monoclinic HfO2, Si_{Hf}–Nb_{Hf} complex, charge -2, spin 1/2, about C1 symmetry, nucleus: O with 1 Si at 1.65 Å, 1 Hf at 2.11 Å and 1 Nb at 2.16 Å, 2.16 Å from the atom with the most spin; DD-PBE0 on HSE06 geometries (remark: may be spin-contaminated); isotropic hyperfine parameter a for ¹⁷O: 55.2 MHz; ¹⁷O anisotropic hfi parameter (A∥ − a)/2: 11.2 MHz; ¹⁷O NQCC: -3.26 MHz; spin-up minus spin-down electron count in the atom's Voronoi cell: 0.016 electrons